{"compound": "orthorhombic (HBr)2(HI)", "space_group": "Cmc21", "method": "r2SCAN+rVV10", "distance to the next valence band [eV]": 0.00}
{"compound": "rhombohedral NiMn2V3(PO4)6", "space_group": "R3", "method": "r2SCAN+U", "bulk modulus [GPa]": 136}
{"compound": "MnB2O4", "space_group": "C2/c", "method": "r2SCAN+U", "volume [Å³ per atom]": 8}
{"compound": "tetragonal NbIr3Al2", "space_group": "P4/mmm", "method": "r2SCAN", "mean Bader basin volume (Nb) [Å³]": 12.8, "mean Bader basin volume (Ir) [Å³]": 21.4, "mean Bader basin volume (Al) [Å³]": 4.1}
{"compound": "monoclinic Ca4NiAg", "space_group": "C2/c", "method": "r2SCAN", "field gradient Vzz (Ni) [×10²¹ V/m²]": 1.30, "field gradient's asymmetry (Ni)": 0.18, "quadrupole coupling size (Ni) [MHz]": 5.11, "highest NQR line (Ni) [MHz]": 2.57, "field gradient Vzz (Ag) [×10²¹ V/m²]": 2.41, "field gradient's asymmetry (Ag)": 0.74}
{"compound": "tetragonal Zr2NiPdCu2Ga2", "space_group": "P-4m2", "method": "r2SCAN", "field gradient Vzz (Zr) [×10²¹ V/m²]": -0.89, "field gradient's asymmetry (Zr)": 0.52, "quadrupole coupling size (Zr) [MHz]": 3.77, "highest NQR line (Zr) [MHz]": 1.08, "field gradient Vzz (Ni) [×10²¹ V/m²]": 0.19, "field gradient's asymmetry (Ni)": 0.00}
{"compound": "Na4ThMo4O16", "space_group": "I41/a", "method": "r2SCAN", "mean Bader basin volume (Na) [Å³]": 8.8, "mean Bader basin volume (Th) [Å³]": 16.8, "mean Bader basin volume (Mo) [Å³]": 10.5, "mean Bader basin volume (O) [Å³]": 16.7}
{"compound": "trigonal BaTiTeO6", "space_group": "P-31c", "method": "r2SCAN", "theoretical least direct gap [eV]": 3.05, "theoretical band gap with spin-orbit coupling [eV]": 3.05}
{"compound": "rhombohedral InS", "space_group": "R3m", "method": "r2SCAN+rVV10", "nearest neighbours (In–S) [Å]": 2.52}
{"compound": "monoclinic Rb2Mg3SnAs4", "space_group": "Cm", "method": "HSE06", "theoretical least direct gap [eV]": 0.31, "theoretical band gap with spin-orbit coupling [eV]": 0.25, "theoretical least direct gap with spin-orbit coupling [eV]": 0.25}
{"compound": "orthorhombic V2CrCo3", "space_group": "Cmmm", "method": "r2SCAN", "plasma frequency [eV]": 2.57, "rms Fermi velocity [×10⁵ m/s]": 1.73, "resistivity times mean free path [×10⁻¹⁶ Ω m²]": 15.1, "lowest plasma frequency [eV]": 2.11, "highest plasma frequency [eV]": 2.96, "resistivity times mean free path along best axis [×10⁻¹⁶ Ω m²]": 11.1}
{"compound": "monoclinic As2Se2S", "space_group": "C2/m", "method": "r2SCAN+rVV10", "distance to the next valence band [eV]": 0.25}